{"formula": "NbW₂S₆", "sg": "Cm", "xc": "LDA", "DOS within ~0.2 eV of EF [states/eV per atom]": 0.342}
{"formula": "MgSn₂O₃", "sg": "P2₁/m", "xc": "PBE", "lattice constant a [Å]": 4.390, "b [Å]": 4.013, "unit-cell edge length c [Å]": 10.78, "D_calc [g cm⁻³]": 5.517, "mean nearest-neighbour distance [Å]": 2.106, "∠(a, c) of the conventional cell [deg]": 100.9}
{"formula": "PtNiSi₂", "sg": "Pmn2₁", "case": "neutral Pt vacancy defect, 32-atom supercell, referenced to the pure elements", "xc": "SevenNet-0 (machine-learned potential)", "E_f [eV]": 1.88}
{"formula": "HfZr2TiSi4", "sg": "Pm", "case": "Mo substituting for Zr (site 1 of 2), 1 in 8", "xc": "PBE", "lattice constant a [Å]": 5.214, "b [Å]": 3.749, "unit-cell edge length c [Å]": 6.831, "mean dopant–neighbour distance over the 7 closest atoms [Å]": 2.660, "atomic volume change ΔΩ/Ω0 [%]": -1.541}
{"formula": "NbWGe2Si2", "sg": "C2/m", "case": "(100) surface, 4.1 Å film", "xc": "PBEsol", "DOS within ~0.2 eV of EF [states/eV per atom]": 0.875}
{"formula": "orthorhombic TiNiSi(001)", "sg": "Pnma", "case": "film thickness 13.9 Å", "xc": "PBEsol", "γ_surf [J/m^2]": 2.94}
{"formula": "In₃AsSb₂(010)", "sg": "Imm2", "case": "film thickness 6.9 Å", "xc": "PBE0+D3(BJ)", "E_vac − E_VBM [eV]": 5.45}
{"formula": "TiNbRu₂(110)", "sg": "P4/mmm", "case": "film thickness 4.3 Å", "xc": "PBE", "E_vac − EF [eV]": 4.41}